Computed values

When Nb2Ni2GeSi (space group P4mm) is calculated with r2SCAN, the average DOS within approximately ±0.2 eV of the Fermi level is 0.794 states/eV per atom, the isotropically averaged Drude plasma energy is 3.898 eV, the ħω_p,ab is 3.142 eV, the free-carrier plasma energy in the c direction is 5.082 eV, the ρ$_{0λ}$ averaged over transport directions is 11.18 10⁻¹⁶ Ω m² and the ab-plane ρ × λ is 16.21 10⁻¹⁶ Ω m². We ran PBEsol on Si6C4SnGe (space group Cm) and found that its average DOS within approximately ±0.4 eV of the Fermi level is 0.154 states/eV per atom, its Voigt–Reuss–Hill shear modulus is 51.15 GPa, its Young's modulus (Voigt–Reuss–Hill average) is 132.7 GPa, its highest Gamma-point phonon wavenumber of the calculated cell is 895.5 1/cm, its formation energy referenced to the P3m1 phases of Si$_3$C$_2$Sn and Si$_3$C$_2$Ge is 1.782 meV per atom and its Voigt-Reuss-Hill Poisson ratio ν$_{VRH}$ is 0.297. We ran PBEsol+SOC on Fe5 O3 Zr1 (space group P31m) (fixed ZrTi$_5$O$_3$ cell) and found that its calculated bandgap is 0.00 eV. We ran PBEsol on Br2 Cd1 Cl1 K1 (space group P2$_1$/m) (remark: without LO-TO splitting) and found that its highest-frequency Γ mode without LO–TO splitting is 249 1/cm. When CaLa2TiO6 (space group R-3) is calculated with r2SCAN, the volume is 13.6 Å3/atom. When Fe3 Se4 V1 (space group P$\bar{4}$3m) is calculated with PBEsol, the mass density is 5.492 g/cm3, the mean nearest-neighbor separation is 2.378 Å, the a is 5.446 Å and the mean bond length between the Fe site and its 4 nearest neighbours is 2.374 Å. We ran PBEsol on Cd3 Hg1 Te4 (space group Amm2) (remark: without LO-TO splitting) and found that its highest-frequency Γ mode without LO–TO splitting is 147 1/cm. When Zn5Se4Te (space group I-4m2) (-2% biaxial strain in the (100) plane) is calculated with HSE06, the volume is 23.7 Å3/atom.